First-principles data

W solute atom in the Σ9 (114)/[1-10] symmetric tilt GB of face-centred cubic Ir, substituting on the most open Ir site, one solute atom per 1.25 nm²
functional: r²SCAN
remark: this method missed its lab check
segregation energy relative to a substitutional site in bulk Ir (negative = favorable segregation): -0.07 eV

Mn at the Ir(111)/TiN(001) coincidence interface, one solute atom per 1.02 nm², matched at 16:11 surface cells, rotated by 4.3°, TiN strained by 3.6% and 0.3%
functional: r²SCAN
remark: not checked against measurements; an idealized interface, with no sites tried inside the TiN
solute segregation energy to the lowest-energy site from a substitutional site in bulk Ir (negative if bound): -0.20 eV